Simulation summary

Crystal, Space group, Case, experiment, Theory, Remark, Result
(101̄0)-oriented InRh₂Ba surface, #166, 6.7 Å film, -, HSE06 hybrid DFT, -, vacuum work function 3.06 eV
(1 1 0)-oriented Mn₂TaTi₃ surface, #123, 8.4 Å film, -, r2SCAN meta-GGA, -, vacuum work function 4.54 eV
GaIn₂Te₃, #164, "neutral In-site vacancy (VIn), 24-atom cell", -, DFT (PBEsol), -, density of states within about 0.4 eV of the Fermi energy 0.381 states/eV per atom
Ag₃Pt, #139, -, -, WC, doubtful: it includes the strain energy of another functional's geometry, ΔEf 0.03 eV per atom
Cu₄Sr₂GeP₃, #115, "neutral P-site vacancy (VP) (5-fold site), 40-atom cell", -, r2SCAN+SOC, -, density of states within about 0.4 eV of the Fermi energy 0.273 states/eV per atom
(0 1 0)-oriented Bi₂FeF₈ surface, #12, 11.0 Å film, -, SevenNet-l3i5 (machine-learned potential), -, surface energy γ 0.34 J/m²
(0 0 1)-oriented α-cristobalite silica surface, #92, 5.3 Å film, "SiO2 (amorphous): mean surface energy 0.26 J/m² (296 K, total surface energy (enthalpy), heat of solution)", PET-OMat-S (machine-learned potential), -, surface energy γ 1.91 J/m²
(0 0 1)-oriented tin dioxide surface, #62, 5.6 Å film, SnO2 (P42/mnm): electron affinity 4.5 eV, HISS, -, conduction band minimum below the vacuum level 5.92 eV